Computed values

| Crystal | Symmetry | Case | Functional | Remark | Result |
|---|---|---|---|---|---|
| 4H-SiC | - | point defect Nb<sub>Si</sub>, 4H polytype, charge 0, spin 1/2, on the quasi-cubic site of Si, about C1 symmetry, nucleus: Si with 4 C at 1.86 to 1.91 Å, 3.03 Å from the atom with the most spin | PBEsol on HSE06 geometries | not fully relaxed | net spin on the atom (in its Voronoi cell) 0.019 electrons |
| Hf1 O2 | Pca2<sub>1</sub> | C<sub>O</sub>–V<sub>O</sub> center, charge +1, spin 1/2, on the O site with 4 Hf at a mean 2.18 Å and the O site with 4 Hf at a mean 2.18 Å, about C1 symmetry, nucleus: Hf with 6 O at 2.06 to 2.25 Å and 1 C at 2.32 Å, 2.32 Å from the atom with the most spin | HSE06 | this charge is never the stable one; the electron may be partly the host's own | net spin on the atom (in its Voronoi cell) 0.043 electrons; net s spin on the atom (in its PAW sphere) 0.002 electrons; net p spin on the atom (in its PAW sphere) 0.003 electrons; net d spin on the atom (in its PAW sphere) 0.032 electrons |
| Si-I | - | Te<sub>Si</sub>–Zn<sub>Si</sub> center, charge +1, spin 1/2, about Cs symmetry, nucleus: Si with 4 Si at 2.36 to 2.37 Å, 2.36 Å from the atom with the most spin, mean of 2 alike | r2SCAN on HSE06 geometries | probably depends on the cell's size | net spin on the atom (in its Voronoi cell) 0.029 electrons |